DFT results

compound  symmetry  system  method  remark  result
aminated monoclinic HfO2(001), with 3.8 bridging NH2 and 3.8 bridging OH per nm²  -  reaction N-H* + AlMe3 → N-AlMe2* + CH4 (first ligand exchange), 1.06 nm² surface cell  transition-state theory on HSE06-D3(BJ)//r²SCAN+rVV10  r2SCAN+rVV10 missed its lab check on barriers  log10 of the rate of crossing the barrier in s⁻¹ (from the gas at 1 Torr, per free site, 400 °C) 4.2; log10 of the rate constant of crossing the barrier in s⁻¹ (from the adsorbed state, 100 °C) -1.0; log10 of the rate constant of crossing the barrier in s⁻¹ (from the adsorbed state, 200 °C) 1.9; log10 of the rate constant of crossing the barrier in s⁻¹ (from the adsorbed state, 300 °C) 3.8; log10 of the rate constant of crossing the barrier in s⁻¹ (from the adsorbed state, 400 °C) 5.2
the reaction Ir(hfac)(CO)2* → Ir(hfac)(CO)* + CO* on Ir(111) precovered with 15.5 Zn per nm²  -  1.61 nm² cell, hfac: hexafluoroacetylacetonate  RPBE//rev-vdW-DF2  it binds differently on the clean surface  energy of the transition state less that on the clean surface, both relative to the gas 2.43 eV
intermetallic Al3Ir  P63/mmc  free-standing [2-1-10] NW (diameter 0.43 nm), 4-atom Al3Ir repeat unit, axial transport at 300 K  DFT-r2SCAN  not checked against measurements; magnetic here, unlike the bulk, perhaps spuriously; another spin state competes  ballistic conductance (Fermi level shifted by -0.2 eV) 2.32 G₀; ballistic conductance (Fermi level shifted by -0.1 eV) 1.95 G₀; ballistic conductance (Fermi level shifted by +0.1 eV) 1.49 G₀; ballistic conductance (Fermi level shifted by +0.2 eV) 1.39 G₀
clean β-Ga2O3(010) surface  -  O atom (bonded to Mo) of intact adsorbed MoO2Cl2, areal coverage of 0.73 per square nanometer  PBEsol ΔSCF on r²SCAN+rVV10 geometries  not checked against measurements; the surface is metastable, as it has a lower form; at best metastable, as a reacted form is lower; less sure, as electrons probably drifted into a level that the hole pulls down  core-level O 1s binding-energy shift (relative to O bonded to Mo in gaseous MoO2Cl2) -1.52 eV
magnesium oxide MgO  -  Mn_Mg defect, overall spin moment 3 μB when the defect charge is +2, 4 μB when it is +1  DFT-HSE06  such energies were too low in their lab check  vertical emission energy if radiative (electron capture at charge +2) 3.21 eV; vertical photoionization energy (electron release from charge +1) 6.40 eV; vertical emission energy if radiative (hole capture at charge +1) 0.14 eV; vertical photoionization energy (hole release from charge +2) 3.33 eV
C in place of Si close to the boundary between the SiO2 film and the 4H-SiC(11-20) substrate  -  2.1 Å into the amorphous SiO2 from interface 2, at a site bonded to 4 O, Fermi level at the VBM of 4H-SiC, against graphite and Si  DFT-r2SCAN  one site in one model; includes a wider rearrangement of the stack; involves a charge that breaks a bond of the interface's own; not checked against measurements  formation energy (charge -1) 8.46 eV
O vacancy with 2 of its neighboring O swapped for 2 N, near the a-SiO2/a-InGaZnO4 interface  -  at a depth of 0.8 Å in amorphous InGaZnO4 from interface 1  DFT-HSE06  one site in one model; a lower structure may be missing; involves a charge at which two N have bonded as N2 or its anion; includes a wider rearrangement of the stack; an unsure charge correction; not checked against measurements  passivation reaction energy (negative if exothermic) exchanging atoms with N2 molecules and O2 molecules (Fermi level at mid-gap of amorphous InGaZnO4) 4.49 eV
indium arsenide InAs  -  Bi_As defect, neutral, defect concentration 1 × 10²⁰ cm⁻³  r²SCAN + T-matrix and Boltzmann transport  this method missed its lab check; the host's gap nearly or wholly closes in this functional  lattice thermal conductivity at 300 K (free paths limited by boundaries to 20 nm) 2.76 W/(m K); lattice thermal conductivity at 300 K (free paths limited by boundaries to 100 nm) 5.25 W/(m K); lattice thermal conductivity at 300 K (free paths limited by boundaries to 1000 nm) 9.04 W/(m K)
2-atom Sb nanocluster on a single-layer 1T-PtSe2 nanosheet  -  lowest-energy structure found, unreacted with the surface  rev-vdW-DF2  the same calculation in r2SCAN+rVV10 missed its lab check  binding energy per atom against free atoms (positive if bound) 1.94 eV
(2×2)-O/Ru(0001) (0.25 ML, hcp hollow)  -  C atom (bonded to 3 H and C; C-C 1.52 Å) of intact adsorbed ZnEt2, areal coverage of 0.57 per square nanometer  r²SCAN ΔSCF on r²SCAN+rVV10 geometries  not checked against measurements; at best metastable, as a reacted form is lower  core-level C 1s binding-energy shift (relative to C bonded to 3 H and C in gaseous ZnEt2, after adding the adsorbate-free surface's work function) -1.26 eV; initial-state part of the C 1s shift (relative to C bonded to 3 H and C in gaseous ZnEt2, after adding the adsorbate-free surface's work function) 1.43 eV; final-state (screening) part of the C 1s shift (relative to C bonded to 3 H and C in gaseous ZnEt2, after adding the adsorbate-free surface's work function) -2.69 eV
second transition state in the aqueous cleavage of the Zn-O bond of Zn(OH)(H2O)2-OIn(OH)2(H2O) (a cluster model of an oxide of In, Ga, Zn or Sn, such as IGZO or ITO) by HF2⁻  -  3 further explicit waters, etchant at 1 mol/L, a path on which the metal first binds the new group; at this point: Zn-O breaks  B3LYP-D4/C-PCM  -  Zn-O distance (bond to the leaving group) 2.732 Å; magnitude of the imaginary frequency 90 cm-1
c-In2O3  -  Pd_In defect, on In bonded to 6 O at 2.18 Å on average, magnetization 0 μB per cell at charge +1 and 1 μB per cell at charge 0  DD-r²SCAN  such barriers missed their lab check, and real ones can be far lower  classical capture barrier from the configuration-coordinate curves (electron capture at charge +1) 0.02 eV; Marcus capture barrier (electron capture at charge +1) 0.02 eV